Calculated properties

With r²SCAN+rVV10, we obtain for tetragonal SrAu2O4 (100)/wurtz-stannite Cu2HgSiS4 (110) a work of separation of 1.33 J/m2, a shortest nearest-neighbour distance across the interface of 1.88 Å and an interface dipole Δ of 0.69 eV.
With r²SCAN+rVV10, we obtain for orthorhombic MoP2 (111)/rhombohedral RbLaSe2 (0001) (remark: this method failed a lab check: work of separation) a work of separation of 0.31 J/m2.
Calculations on Pnma Nb2C(100) on I-4 BAsO4(100) with r²SCAN+rVV10 (remark: this method failed a lab check: work of separation) yield a work of separation of 3.45 J/m2.
With r²SCAN+rVV10, we obtain for C15 NdMg2 (111)/rhombohedral InF3 (0001) (remark: this method failed a lab check: work of separation) a work of separation of 2.92 J/m2.
Calculations on bilayer Nb3SiTe6 with r²SCAN+rVV10 (remark: this method failed a lab check: work of separation) yield a work of separation of 0.367 J/m2.
With r²SCAN+rVV10, we obtain for Pnnm In4Te3(010) on Fm-3m SnTe(110) a work of separation of 0.39 J/m2, a shortest nearest-neighbour distance across the interface of 3.22 Å and an interface dipole Δ of 0.09 eV.
Calculations on chalcopyrite MgGeAs2 (001)/orthorhombic MoO3 (100) with r²SCAN+rVV10 yield a work of separation of 1.18 J/m2, a shortest nearest-neighbour distance across the interface of 1.98 Å and an interface dipole Δ of -1.72 eV.
With r²SCAN+rVV10, we obtain for orthorhombic Sr3Sn2O7 (100)/cubic GaAs (100) a work of separation of 1.06 J/m2, a shortest nearest-neighbour distance across the interface of 1.92 Å and an interface dipole Δ of -2.72 eV.
With r²SCAN+rVV10, we obtain for I41/amd GdVO4(110) on Fm-3m BaSe(100) a work of separation of 0.63 J/m2, a shortest nearest-neighbour distance across the interface of 2.50 Å and an interface dipole Δ of 1.08 eV.
With r²SCAN+rVV10, we obtain for D88 Ti5Si3 (10-10)/tetragonal Zr3GeO8 (001) (remark: this method failed a lab check: work of separation) a work of separation of 3.09 J/m2.
With r²SCAN+rVV10, we obtain for perovskite Ti3AlN (110)/perovskite LaRhO3 (001) (remark: this method failed a lab check: work of separation) a work of separation of 5.29 J/m2.
With r²SCAN+rVV10, we obtain for R-3c Al2O3(01-12) on Pnma GdAlO3(110) a work of separation of 2.31 J/m2, a shortest nearest-neighbour distance across the interface of 1.78 Å and an interface dipole Δ of 0.76 eV.
Calculations on Fm-3m ZrN(100) on R-3m Bi2Te3(0001) with r²SCAN+rVV10 (remark: this method failed a lab check: work of separation) yield a work of separation of 0.94 J/m2.
Calculations on Pm-3m ScPd3(110) on Cc Cu2GeSe3(010) with r²SCAN+rVV10 (remark: this method failed a lab check: work of separation) yield a work of separation of 2.51 J/m2.
With r²SCAN+rVV10, we obtain for rhombohedral PdCoO2 (01-12)/monoclinic SrBi2O4 (100) (remark: this method failed a lab check: work of separation) a work of separation of 0.74 J/m2.
Calculations on Pt(001) on Sc2Si2O7(110) (thortveitite structure) with r²SCAN+rVV10 (remark: this method failed a lab check: a work of adhesion's change between two substrates) yield a work of separation of 0.99 J/m2, a Wad (capped at 2γ_metal) of 0.99 J/m2 and a contact angle θ of 127 degrees.
With r²SCAN+rVV10, we obtain for tetragonal PaAs2 (001)/cubic ScS (100) a work of separation of 0.98 J/m2, a shortest nearest-neighbour distance across the interface of 2.80 Å and a work function difference (PaAs2 minus ScS) of 1.96 eV.
Calculations on the interface between Ga (010) and FeB-structured TiSi (110) with r²SCAN+rVV10 yield a work of separation of 2.17 J/m2, a Wad (capped at 2γ_metal) of 2.17 J/m2 and an equilibrium interface separation deq of 1.27 Å.
With r²SCAN+rVV10, we obtain for hexagonal MoTe2 (0001)/chalcopyrite AgAlTe2 (101) a work of separation of 0.22 J/m2, a shortest nearest-neighbour distance across the interface of 3.36 Å and an interface dipole Δ of -0.12 eV.
With r²SCAN+rVV10, we obtain for L12 Ni3Si (110)/orthorhombic Cd2GeAs4 (001) (remark: this method failed a lab check: work of separation) a work of separation of 2.55 J/m2.
Calculations on Fm-3m YSb(100) on R-3m RbNdS2(10-14) with r²SCAN+rVV10 (remark: this method failed a lab check: work of separation) yield a work of separation of 1.04 J/m2.
With r²SCAN+rVV10, we obtain for Pnma PtSi(011) on P3121 BaZnO2(10-10) (remark: this method failed a lab check: work of separation) a work of separation of 2.58 J/m2.
With r²SCAN+rVV10, we obtain for fcc Co (111)/MAX-phase Ti2AlN (0001) a work of separation of 5.24 J/m2, a shortest nearest-neighbour distance across the interface of 2.38 Å and a work function difference (Co minus Ti2AlN) of 0.09 eV.
Calculations on the interface between Cr (110) and aluminium diboride-structured ScB2 (10−11) with r²SCAN+rVV10 yield a work of separation of 3.88 J/m2, a Wad (capped at 2γ_metal) of 3.88 J/m2, a contact angle θ of 76 degrees and an equilibrium interface separation deq of 1.84 Å.
Calculations on the interface between Ir (001) and rhombohedral trifluoride-structured AlF3 (10−10) with r²SCAN+rVV10 (remark: this method failed a lab check: a work of adhesion's change between two substrates) yield a work of separation of 0.16 J/m2, a Wad (capped at 2γ_metal) of 0.16 J/m2 and a contact angle θ of 163 degrees.
Calculations on hexagonal BN (0001)/trigonal Se (10-10) with r²SCAN+rVV10 yield a work of separation of 0.27 J/m2, a shortest nearest-neighbour distance across the interface of 3.45 Å and an interface dipole Δ of -0.14 eV.
With r²SCAN+rVV10, we obtain for cubic Laves phase YPt2 (110)/hexagonal WC (11-20) a work of separation of 3.77 J/m2, a shortest nearest-neighbour distance across the interface of 2.02 Å and a work function difference (YPt2 minus WC) of -0.42 eV.
With r²SCAN+rVV10, we obtain for tetragonal Pd4S (001)/orthorhombic NiSi (001) a work of separation of 4.27 J/m2, a shortest nearest-neighbour distance across the interface of 2.27 Å and a work function difference (Pd4S minus NiSi) of 0.11 eV.
Calculations on P4/nmm Bi2OS2(001) on P63/mmc WSe2(0001) with r²SCAN+rVV10 yield a work of separation of 0.36 J/m2, a shortest nearest-neighbour distance across the interface of 3.66 Å and an interface dipole Δ of 0.06 eV.
Calculations on the interface between Ru (0001) and rock salt-structured VN (001) with r²SCAN+rVV10 yield a work of separation of 2.65 J/m2, a Wad (capped at 2γ_metal) of 2.65 J/m2, a contact angle θ of 100 degrees and an equilibrium interface separation deq of 2.04 Å.
With r²SCAN+rVV10, we obtain for hexagonal InN (11-20)/hexagonal AgCoO2 (10-10) a work of separation of 0.92 J/m2, a shortest nearest-neighbour distance across the interface of 2.04 Å and an interface dipole Δ of -0.21 eV.
Calculations on cubic BAs (111)B/monoclinic ScAl3N4 (010) [wurtzite (11-20)] with r²SCAN+rVV10 yield a work of separation of 1.83 J/m2, a shortest nearest-neighbour distance across the interface of 1.31 Å and an interface dipole Δ of 2.04 eV.